Calculated properties

DFT-HSE06 run on BN in F-43m, No. 216, O_N-C_B pair, charge -1, spin 1/2, about Cs symmetry, nucleus: B with 1 O at 1.52 Å, 2 N at 1.57 Å and 1 C at 1.58 Å, 1.58 Å from the atom with the most spin (remark: in a test radical the isotropic part was over 25% off the all-electron value) finished: isotropic ¹¹B hyperfine coupling a = -14.2 MHz, axial ¹¹B hyperfine coupling b (A∥ = a + 2b) = -1.49 MHz
ωB97M-V/C-PCM//B3LYP-D4 run on breaking of the silicon-silicon bond in Si(OH)3-SiH2SiH3 (a molecular model of silicon) by the OH⁻ ion in water, 3 further explicit waters, etchant at 1 mol/L, associative path (remark: this method missed its lab check) finished: Gibbs energy of the product complex relative to the separated reactants (25 °C) = -110.9 kJ/mol
r²SCAN on HSE06 geometries run on β-Ga2O3 in C2/m, vanadium (V, which isn't a vacancy) on Ga's site, charge +1, spin 1/2, on the Ga site with 6 O at a mean 2.00 Å, about Cs symmetry, nucleus: Ga with 4 O at 1.82 to 1.89 Å, 3.34 Å from the atom with the most spin, mean of 2 alike finished: net spin on the atom (in its Voronoi cell) = 0.000 electrons
DFT-r2SCAN run on amorphous 3:1:1 indium-gallium-zinc oxide, In atom (bonded to 6 O; 3.39 Å from the defect) at interstitial H (charge -1; as H on metal; nearest metals Zn at 1.7 Å, In at 1.8 Å, Zn at 2.8 Å, Ga at 3.1 Å and In at 3.2 Å) (remark: not checked against measurements; a learned potential made the glass; usually not the lowest form at this charge; without the cell's charged background, about 0.2 eV higher per unit of positive charge; with the core hole its sign may differ) finished: initial-state In 1s binding-energy shift (relative to its element's mean in the defect-free film) = -0.16 eV, initial-state In 1s binding-energy shift (relative to the same atom without the defect) = -0.02 eV